Simulation summary

[dielectric-dependent r2SCAN hybrid on r2SCAN geometries] silicon carbide (space group F-43m, no. 216), Be substituting for Si at the Si-core Lomer edge dislocation, Burgers vector 1/2⟨110⟩, line along ⟨110⟩, glide plane (001), core structure: 5/7 ring, one defect per 12.3 Å of line (remark: the same calculation in r2SCAN missed its lab check in Si; may be much too strong, as the cell's other dislocations add to the shear; the crystal between the cell's cores is strongly sheared): dislocation binding energy with the Fermi level at the middle of the band gap, positive if attractive, defect charge -1 in the bulk and 0 at the dislocation core = 1.48 eV